Simulation summary

When one F atom on suspended 1H-WS$_{2}$ monolayer with a closest-spaced top–bottom pair of S vacancies is calculated with RPBE-D3(0) on r²SCAN+rVV10 geometries (remark: r2SCAN+rVV10 missed the one such barrier measured; bonds of the sheet break open; partly strain, at r2SCAN+rVV10's lattice constant), the energy of the penetration transition state with respect to the isolated atom is -0.44 eV, the energy at the through-sheet transition state with respect to half a F$_{2}$ molecule is 0.54 eV and the relative energy of the penetration transition state, pristine-sheet adatom reference is 0.96 eV.